With r²SCAN+DMFT at 600 K with a fixed double counting, paramagnetic, we obtain for V5Te8 (C2/m) a PM-state E_gap (DMFT) of 0.0 eV, a largest single-axis instantaneous local moment from dynamical mean-field theory of 2.68 μ_B and a maximum single-axis long-lived local moment of the paramagnetic phase from DMFT of 2.31 μ_B.